Simulation summary

single Ag dopant replacing a host atom 3.8 Å under the Ir(100) surface by BEEF-vdW on rescaled rev-vdW-DF2 geometries (remark: the same calculation in rev-vdW-DF2 missed its lab check on pure metals; the real surface reconstructs, unlike this one) -> E<sub>f</sub>(Ag_Ir) with respect to solid Ag and Ir 1.48 eV
Cu substituting for one Sc atom at a depth of 4.9 Å in Al/Sc-terminated Al<sub>3</sub>Sc(111) by rev-vdW-DF2 (remark: this method missed its lab check on pure metals) -> E<sub>f</sub>(Cu_Sc) with respect to solid Cu and Sc 2.56 eV
Cl_Si defect 2.8 Å beneath the Si/Ti-terminated (131) surface of C54 TiSi<sub>2</sub>, indexed with a < b < c by rev-vdW-DF2 (remark: this method missed its lab check on pure metals) -> reaction energy for substituting Cl for Si, consuming HCl(g) and yielding ½ H<sub>2</sub>(g) and Si(s) 1.57 eV, seg. energy (ref. like site at depth 4.6 Å, negative favors this site) 0.02 eV
Mo(321) (stepped surface) with S on one top-plane Mo site by r²SCAN+rVV10 on rescaled rev-vdW-DF2 geometries (remark: the same calculation in rev-vdW-DF2 missed its lab check on pure metals) -> substitution energy of S for Mo (S referenced to gas-phase H<sub>2</sub>S minus H<sub>2</sub>, Mo to solid Mo) -2.75 eV, seg. energy (ref. like site at depth 4.0 Å, negative favors this site) -4.29 eV
Ti substituting for one Ni atom at a depth of 1.7 Å in Ni/Si-terminated NiSi(111), lattice parameters b < a < c by BEEF-vdW on rescaled rev-vdW-DF2 geometries (remark: the same calculation in rev-vdW-DF2 missed its lab check on pure metals) -> reaction energy for substituting Ti for Ni, consuming solid Ti and forming ferromagnetic solid Ni 0.78 eV, seg. energy (ref. like site at depth 4.0 Å, negative favors this site) -0.27 eV
one I atom in Rh(111) (substitutional site, top surface layer), structural relaxation displaces iodine from the site by BEEF-vdW on rescaled rev-vdW-DF2 geometries (remark: the same calculation in rev-vdW-DF2 missed its lab check on pure metals) -> reaction energy for substituting I for Rh, consuming HI(g) and yielding ½ H<sub>2</sub>(g) and Rh(s) -0.86 eV, seg. energy (ref. like site at depth 4.3 Å, negative favors this site) -3.12 eV
P substituting for one Si atom at a depth of 1.9 Å in Co/Si-terminated CoSi<sub>2</sub>(110) by rev-vdW-DF2 (remark: this method missed its lab check on pure metals) -> P-on-Si defect formation energy E<sub>f</sub> (chemical potentials: gas-phase PH<sub>3</sub> − 3/2 H<sub>2</sub> for P, elemental solid for Si) -0.16 eV, seg. energy (ref. like site at depth 3.8 Å, negative favors this site) 0.04 eV
Ge in place of one Ru atom 0.8 Å below the stepped Ru(10-15) surface by RPBE on rescaled rev-vdW-DF2 geometries (remark: the same calculation in rev-vdW-DF2 missed its lab check on pure metals) -> E<sub>f</sub>(Ge_Ru) with respect to solid Ge and Ru -1.20 eV, seg. energy (ref. like site at depth 3.9 Å, negative favors this site) -1.41 eV
one O atom replacing one Si atom 2.5 Å under the Si-terminated (112) face of WSi<sub>2</sub> in its tetragonal form by RPBE on rescaled rev-vdW-DF2 geometries (remark: the same calculation in rev-vdW-DF2 missed its lab check on pure metals; metastable, as a structure with a displaced host atom lies over 1 eV lower) -> substitution energy of O for Si (O referenced to gas-phase H<sub>2</sub>O minus H<sub>2</sub>, Si to solid Si) 3.53 eV, seg. energy (ref. like site at depth 4.4 Å, negative favors this site) -0.26 eV
Ga-substituted NbSi<sub>2</sub>(10-12) (Si-terminated, one Si → Ga, site depth 4.1 Å) by BEEF-vdW on rescaled rev-vdW-DF2 geometries (remark: the same calculation in rev-vdW-DF2 missed its lab check on pure metals) -> Ga-on-Si defect formation energy E<sub>f</sub> (chemical potentials: gas-phase GaH<sub>3</sub> − 3/2 H<sub>2</sub> for Ga, elemental solid for Si) -0.74 eV
W_Ir in IrSi(011) (Si-terminated, site depth 0.6 Å), lattice parameters b < a < c by RPBE on rescaled rev-vdW-DF2 geometries (remark: the same calculation in rev-vdW-DF2 missed its lab check on pure metals) -> E<sub>f</sub>(W_Ir) with respect to solid W and Ir 2.15 eV, seg. energy (ref. like site at depth 3.5 Å, negative favors this site) 0.47 eV
Cu substituting for one Mo atom at a depth of 1.7 Å in Si-terminated hexagonal MoSi<sub>2</sub>(10-11) by BEEF-vdW on rescaled rev-vdW-DF2 geometries (remark: the same calculation in rev-vdW-DF2 missed its lab check on pure metals) -> E<sub>f</sub>(Cu_Mo) with respect to solid Cu and Mo 2.02 eV, seg. energy (ref. like site at depth 4.6 Å, negative favors this site) -0.82 eV
single Mn dopant replacing a host atom 1.2 Å under the Cu(110) surface by BEEF-vdW on rescaled rev-vdW-DF2 geometries (remark: the same calculation in rev-vdW-DF2 missed its lab check on pure metals) -> substitutional incorporation energy of an isolated Mn atom, with the displaced Cu placed in solid Cu -2.96 eV, seg. energy (ref. like site at depth 3.7 Å, negative favors this site) -0.03 eV
Ge-substituted Mo<sub>3</sub>Si(110) (Si-terminated, one Si → Ge, site depth 3.2 Å) by RPBE on rescaled rev-vdW-DF2 geometries (remark: the same calculation in rev-vdW-DF2 missed its lab check on pure metals) -> E<sub>f</sub>(Ge_Si) with respect to solid Ge and Si 0.71 eV
substitutional Ni on the Rh site 0.8 Å below the Si-terminated (011) surface of MnP-type RhSi, lattice parameters b < a < c by BEEF-vdW on rescaled rev-vdW-DF2 geometries (remark: the same calculation in rev-vdW-DF2 missed its lab check on pure metals) -> substitution energy relative to bulk Rh and ferromagnetic bulk Ni 0.53 eV, seg. energy (ref. like site at depth 3.3 Å, negative favors this site) -0.10 eV
O substituting for one Al atom in the outermost atomic layer of Al-terminated NiAl(100), structural relaxation displaces oxygen from the site by BEEF-vdW on rescaled rev-vdW-DF2 geometries (remark: the same calculation in rev-vdW-DF2 missed its lab check on pure metals; the clean slab may be magnetic; metastable, as the impurity lies over 1 eV lower away from the site) -> substitution energy of O for Al (O referenced to gas-phase H<sub>2</sub>O minus H<sub>2</sub>, Al to solid Al) 1.08 eV